First-principles data

O vacancy plus H close to the interface between HfO₂ and the (0001) face of GaN, 0.8 Å into amorphous HfO₂ from interface 1 (Ga face, (0001), of GaN) by TASK (remark: one site in one model; a metastable level in HSE06; includes a wider rearrangement of the stack; the same calculation in HSE06 missed its lab check) => thermodynamic charge transition level ε(0/-1) referenced to the GaN valence band maximum 2.26 eV
HfC (hafnium(IV) carbide) (Fm-3m), Ni replacing Hf by RPBE on r2SCAN geometries (remark: not checked against measurements) => solution energy of Ni relative to bulk Ni and bulk Hf 5.68 eV
Zn/Au(111) (single adatom, B step, triangular microfacet) by transition-state theory on RPBE with r2SCAN+rVV10's prefactor (remark: the same calculation in r2SCAN+rVV10 missed its lab check on barriers; the prefactor is assumed, and may be tenfold off; only a scale, as the barrier is under 3 kT) => push-out rate per path for descending the step at 250 °C 9.9e+10 s⁻¹, push-out rate per path for descending the step at 400 °C 1.9e+11 s⁻¹
amorphous mixed oxide of indium, gallium and zinc in the atomic proportions 10:1:1, In atom (bonded to 6 O; to 5 O without the defect; 2.86 Å from the defect) at interstitial H (charge -1; as a hydroxyl; nearest metals Ga at 2.5 Å, In at 2.7 Å, In at 2.9 Å, In at 2.9 Å and In at 2.9 Å) by DFT-r2SCAN (remark: not checked against measurements; a learned potential made the glass; metals trap two of the electrons, and in HSE06 such forms are almost never as stable as charge +1; without the cell's charged background, about 0.2 eV higher per unit of positive charge; with the core hole its sign may differ) => ΔEB(In 1s, initial state) with respect to the pristine-film In average -0.16 eV, In 1s BE shift (initial state only, same atom, defective minus pristine) 0.00 eV
clean Rh(111), band of the bend of CH bonded to two C and Co (mixed with the C-C stretch of CH bonded to two C and Co; the 3rd highest in wavenumber of 6 such; 2 modes per cell) at the reacting site after the step CoCp(CO)2 → Co(C5H5)(CO)* + CO*, cell covering 1.0 square nanometres by DFT-PBEsol (remark: not checked against measurements; the product may have lower forms) => absolute IR intensity A per cell (E-field perpendicular to the surface) 1.0 km/mol
ordered Ga₀.₇₅Al₀.₂₅P (P-43m), interstitial Zn atom, alloy with an ordered atomic arrangement by DFT-HSE06 (remark: a further charge may be stable; a lower state may be missing; the guest may have taken a host atom's site; this method missed its lab check) => lowest stable charge state 0.00 e
hexagonal gallium mononitride, Li replacing Ga next to Al replacing Ga, μ_tot(q = -1) = 1 μB, μ_tot(q = -2) = 0 μB by HISS (remark: this method missed its lab check) => double acceptor level (1-/2-) above Ev 1.59 eV, double acceptor level (1-/2-) below Ec 2.47 eV
monoclinic zirconium(IV) oxide (P2₁/c), Sr replacing Zr next to F replacing O, charge 0, spin 1/2, on the O site with 3 Zr at a mean 2.09 Å, about C1 symmetry, nucleus: Zr with 7 O at 1.99 to 2.37 Å, 2.12 Å from the atom with the most spin by PBEsol on HSE06 geometries (remark: this charge is never the stable one; the isotropic part is numerically unsure by about 3 MHz; the isotropic part lacks core polarization) => isotropic component of the ⁹¹Zr hyperfine tensor 9.40 MHz
Ti₂AlN (P6₃/mmc), C at a vacancy trap on the N sublattice by RPBE on rescaled r2SCAN geometries (remark: not checked against measurements; the lowest interstitial has a host atom off its site, which may take a high barrier to reach; in the undisturbed crystal it would dissolve less, bind to vacancies more strongly and perhaps move faster) => log10 of the vacancy concentration per host atom required to trap 50% of the C at 100 °C -45.4, log10 of the vacancy concentration per host atom required to trap 50% of the C at 400 °C -25.1, log10 of the vacancy concentration per host atom required to trap 50% of the C at 800 °C -15.7
Ge(100)-(2×1)-H with singly H-terminated dimer atoms, reaction Ge-H* + TiCl4 → Ge-Cl* + TiHCl3 (ligand's swap with surface hydrogen), cell cross-section 1.28 nm² parallel to the surface by r2SCAN+rVV10 (remark: not checked against measurements) => forward reaction barrier from the adsorbed state 1.12 eV, transition state energy with respect to the isolated reactants 0.70 eV, activation energy of the reverse reaction starting from the adsorbed products 0.08 eV, overall activation energy, largest rise from any state to a later one, with desorption included 1.60 eV
α-cristobalite SiO2(101) with 2.4 OSiMe3 and 2.4 OH per nm², surface C atom (bonded to 3 H, and to C of the adsorbate; 0.2 Å above the adsorbate-free surface's top heavy atom) beside reacted HCHO (turned into C2H5O (with CH3 from the slab, on Si)), coverage 0.61 per nm² by PBEsol ΔSCF on r2SCAN+rVV10 geometries (remark: its lab check passed, but had no case like this; one of several forms of this termination; other products may be lower) => C 1s binding energy (referenced to the vacuum level of the adsorbate-free surface, calibrated to one measured line) 289.99 eV
gas-phase dissociative ionization e⁻ + Ge(hmds)(OH) → Ge(OH)⁺ + hmds + 2 e⁻, hmds: bis(trimethylsilyl)amido by B2GP-PLYP-D3(BJ)//ωB97X-D3(BJ) (remark: not checked against measurements) => Eth (thermochemical, 0 K) 10.90 eV
SiH₃ on Si-terminated tetragonal MoSi₂(112) in the presence of preadsorbed chlorine (8.1 × 10¹⁴ atoms/cm²), 1.24 nm² of surface per periodic cell by optB88-vdW//rev-vdW-DF2 (remark: the same calculation in rev-vdW-DF2 missed its lab check on clean surfaces; the surface itself rearranges; the layer rearranges into a higher form than its reference, and a lower one may exist; the layer has a lower arrangement that the search missed; may include a further rebuilding of the surface) => formation energy (reference species: SiH₄(g), H₂(g)) 0.28 eV, adsorption energy relative to that on the clean surface (positive = destabilized) 1.09 eV
bare CoSi2(111), ending in a Si-Co-Si trilayer, ordered monolayer of the carboxylic acid C11H5F17O2 (R-COOH → RCOO* + ½ H2, R = 1H,1H,2H,2H-perfluorodecyl), 2.73 molecules/nm², 1 per cell by r2SCAN+rVV10 on rev-vdW-DF2 geometries (remark: this kind of calculation missed its lab check; such changes were mostly too negative) => WF shift vs. uncoated substrate -1.45 eV
bare RuAl(110), ordered monolayer of the alcohol C8H18O (R-OH → RO* + ½ H2, R = octyl), 3.19 molecules per nm², 2 per cell by r2SCAN+rVV10 on rev-vdW-DF2 geometries (remark: this kind of calculation missed its lab check; r2SCAN+rVV10's magnetism here may be an artefact; such changes were mostly too negative) => WF shift vs. uncoated substrate -1.57 eV
reaction Al(Me-amd)I2* → AlI2* + Me-amd* on Al/Cu-terminated η2-CuAl(001) (axes b < c < a), Me-amd: N,N'-dimethylacetamidinate by optB88-vdW//rev-vdW-DF2 (remark: the same calculation in rev-vdW-DF2 missed its lab check) => energy barrier for the surface reaction from the adsorbed initial state 0.64 eV, transition-state energy referenced to the vapor-phase reactant -2.29 eV